Compound  Space group  Case  Functional  Result
rock-salt CaO  Fm-3m  -0.8% uniaxial strain along [111]  PET-MAD-S 1.6+D3(BJ) (machine-learned potential)  strain energy E_s 0.536 meV atom⁻¹; uniaxial stress (tension positive) -1.513 GPa
Mo2Ti  #139  -  DFT (r2SCAN)  bulk modulus B 203 GPa